gas-phase dissociative electron attachment e⁻ + Cu(nacnac)(CNMe) → Cu(CNMe)⁻ (as loosely held pieces) + nacnac, CNMe: methyl isocyanide, nacnac: N,N'-dimethyl-2,4-pentanediiminato; B2GP-PLYP-D3(BJ)//ωB97X-D3(BJ) (remark: not checked against measurements; spin-contaminated); thermochemical threshold energy at 0 K 3.93 eV